First-principles data

RPBE//rev-vdW-DF2 predicts that Al(N(CH3)2)Br2 adsorbed on Al-terminated Al3Ta(110) (remark: the same calculation in rev-vdW-DF2 missed its lab check on binding energies) has a harmonic free energy of adsorption at 10 Pa (200 °C) of -0.08 eV, a harmonic free energy of adsorption at 10 Pa (300 °C) of 0.21 eV and a harmonic free energy of adsorption at 10 Pa (400 °C) of 0.50 eV.
LAK on r2SCAN geometries predicts that a Zn atom (bonded to 4 O; 3.16 Å from the defect) at an O vacancy holding one H (charge +1; as H on metal; the missing O was bonded to 2 Ga and 1 Zn; nearest metals Ga at 1.8 Å, Ga at 2.0 Å, Zn at 2.7 Å, Zn at 2.9 Å and Zn at 3.2 Å) in amorphous InGaZnO4 (cooled at 3 K/ps) (remark: such values missed their lab check; a learned potential made the glass) has a quadrupole coupling C_Q of ⁶⁷Zn of -18.9 MHz.
optB88-vdW//rev-vdW-DF2 predicts that the elementary step CCHCHCHCHCC* + * → CCCHCHCHCC* + H* on Mo(110) (remark: not checked against measurements) has a reaction energy (each species adsorbed separately) of -0.16 eV.
scalar-relativistic Hartree-Fock predicts that the Co–Ni pair (neutral atoms, isolated) (lowest state found, head-on (180° c.m. scattering), c.m. energies) (remark: not checked against measurements) has a distance of closest approach (at 3000 eV) of 0.3736 Å.
rev-vdW-DF2//r2SCAN+rVV10 predicts that the reaction Zn* + 2 F* + SiCl4(g) → ZnFCl(g) + SiFCl3(g) at the added Zn atom (originally bonded to 5 F) on ZnF2(110) with one added ZnF2 unit (1.65 nm² cell) (remark: r2SCAN+rVV10 missed its lab check on which materials etch) has an overall reaction energy per atom removed of 0.69 eV.
r2SCAN-D4/SMD//B3LYP-D4 predicts that the aqueous cleavage of the Ge-Si bond of GeF3-SiH3 (a cluster model of SiGe) by HF2⁻ (3 further explicit waters, etchant at 1 mol/L, associative path) (remark: this method missed its lab check; the change with temperature is unreliable; ωB97M-V's barriers for Ge and SiGe are far above those from measured etch rates) has a log10 of the Eyring rate per bond in s⁻¹ (80 °C, 1 mol/L of etchant) of -4.4.
rev-vdW-DF2 predicts that the elementary step *ZnF → *Zn + *F on Ru(0001) (remark: this method puts whole depositions too far uphill) has a reaction energy (each species adsorbed separately) of 0.11 eV.
PBE0-D3(BJ)/SMD//B3LYP-D4 with no outer waters predicts that the aqueous conversion of [Zn(C6H4O2)(OH)(H2O)]⁻ (distorted tetrahedral, singlet, ligand bound by 2 phenolic O) to [Zn(C6H4O2)(OH)(H2O)2]⁻ (trigonal bipyramidal, singlet, ligand bound by 2 phenolic O) (balanced by liquid water; ligand, in any protonation state: catecholate) (remark: not checked against measurements) has a standard Gibbs energy change at 25 °C of 15.2 kJ/mol.
HSE06-D3(BJ) on r2SCAN+rVV10 geometries predicts that a single B atom on a pristine freestanding h-BN monolayer (at the maximum of the minimum-energy path through the sheet) (remark: bonds of the sheet break open; changing places with one of the sheet's atoms may be far easier) has a net spin moment of 1 μB and a calculated gap between the filled and empty levels at Γ (in a periodic sheet of 72 atoms) of 1.68 eV.
B2GP-PLYP-D3(BJ)//ωB97X-D3(BJ) predicts that the electron-attachment-induced fragmentation of vapor-phase SeHI into SeH⁻ and neutral I (remark: not checked against measurements) has a thermochemical threshold energy at 0 K of -0.39 eV.
harmonic transition-state theory on optB88-vdW//rev-vdW-DF2 gives SiClCH2CHCH2* dissociation to SiCH2CHCH2* + Cl* on the CoSi(100) surface exposing both Co and Si (remark: the same calculation in rev-vdW-DF2 missed its lab check on barriers; close to its periodic image, so may depend on the cell's size) a log10 of the forward rate constant in s⁻¹ (200 °C) of 9.1, a log10 of the forward rate constant in s⁻¹ (300 °C) of 9.8, a log10 of the forward rate constant in s⁻¹ (400 °C) of 10.3 and a log10 of the backward rate constant in s⁻¹ (300 °C, per site at unit coverages) of 12.0.
rev-vdW-DF2 predicts that Si(CH3)3 adsorbed on Co(0001) has a net Bader charge on the adsorbate of 0.00 e, a work function change on adsorption (one adsorbate per 0.85 nm²) of -0.63 eV and a highest harmonic wavenumber of the adsorbate of 3017 cm-1.
scalar-relativistic LDA predicts that an isolated pair of neutral Ar and Pt atoms (lowest electronic state found, classical scattering by the repulsive part of the potential, by centre-of-mass energy) (remark: not checked against measurements) has a momentum-transfer cross section (at 100 eV) of 4.14 Å², a momentum-transfer cross section (at 300 eV) of 2.64 Å², a momentum-transfer cross section (at 1000 eV) of 1.46 Å² and a momentum-transfer cross section (at 3000 eV) of 0.759 Å².
BEEF-vdW on rev-vdW-DF2 geometries predicts that an ordered monolayer of the silanetriol C10H7F17O3Si (O-H* + R-Si(OH)3 → O-Si(OH)2R* + H2O, R = 1H,1H,2H,2H-perfluorodecyl) on hydroxylated α-Al2O3(0001), with 15.3 bridging OH per nm² (3.41 molecules per nm², 2 per cell) (remark: not checked against measurements; the silanes aren't cross-linked) has a reaction energy per molecule (from the uncoated surface and the gas, negative if favourable) of -0.69 eV.
PBE0-D3(BJ) predicts that the gas-phase reaction Nb(OMe)5 + H2O → Nb(OH)(OMe)4 + MeOH (remark: not checked against measurements) has a reaction enthalpy at 298 K of 5.0 kJ/mol and a reaction entropy at 298 K and 1 bar of 9 J/(mol K).
scalar-relativistic r2SCAN gives the Zr–Hg pair (neutral atoms, isolated) (lowest state found, referenced to the free atoms) (remark: not checked against measurements) an interaction energy (0.8 Å apart) of 707.1 eV, an interaction energy (0.9 Å apart) of 430.5 eV and an interaction energy (1 Å apart) of 268.7 eV.
r2SCAN+rVV10 predicts that Si2Cl6 adsorbed on bare rutile TiO2(110) (coverage 0.87 per nm², intact) (remark: at best metastable, as a reacted form is lower in r2SCAN+rVV10) has a shortest bond from adsorbate Cl to surface Ti of 2.90 Å, a largest change in Si-Cl bond length on adsorption of 0.022 Å and a largest change in Si-Si bond length on adsorption of 0.001 Å.
RPBE//rev-vdW-DF2 gives the reaction Ti(CH3CH(CH3)O)* → Ti(CH3C(CH3)O)* + H* on Si-terminated C54-TiSi2(111) (remark: this method puts whole depositions too far uphill) a reaction energy (each species adsorbed separately) of 0.86 eV.
r2SCAN+rVV10 predicts that an Fe atom adsorbed on divacancy-defective free-standing graphene (adsorbed state, relaxed) (remark: this method missed its lab check) has a distance from the sheet's mid-plane of 0.46 Å.
r2SCAN-D4//ωB97X-D3(BJ) gives the gas-phase ion-pair formation e⁻ + Ta(NEtMe)3 → Ta(NEtMe)2⁺ (rearranged) + NEtMe⁻ + e⁻ (remark: not checked against measurements; a ground state's spin is unsure) a thermochemical threshold energy at 0 K of 8.27 eV.
DD-PBE0 on HSE06 geometries predicts that a H–Ag defect pair (H<sub>i</sub>–Ag<sub>Si</sub>) in Si (charge state +1, total spin 1/2, approximate point group C1) has a net spin on all the Ag atoms of 0.12 electrons, a net spin on all the H atoms of 0.03 electrons and a net spin on all the Si atoms of 0.85 electrons.
RPBE gives ruthenium cluster (n = 4) on a bare RuO<sub>2</sub>(110) substrate (without surface reaction) (remark: the same calculation in r2SCAN+rVV10 missed its lab check; the slab's magnetism may be an artefact) an energy of the heaped or upright form less the flat-lying form of 0.86 eV.
r2SCAN predicts that an O atom (bonded to 3 Ga; to 1 In and 3 Ga without the defect; 3.55 Å from the defect) at an O vacancy (charge +2; the missing O was bonded to 1 In and 2 Ga; nearest metals Ga at 1.7 Å, Ga at 1.9 Å, In at 2.2 Å, In at 3.2 Å and Ga at 3.5 Å) in amorphous In-Ga oxide (In:Ga = 1:2) (remark: such values missed their lab check; a learned potential made the glass) has a quadrupole coupling C_Q of ¹⁷O of 4.92 MHz and a field-gradient asymmetry η of 0.55.
PBE0-D3(BJ) gives the gas-phase reaction SiH2Me2 + NH3 → SiH2Me(NH2) + CH4 a reaction enthalpy at 298 K of -47.4 kJ/mol and a reaction entropy at 298 K and 1 bar of 4 J/(mol K).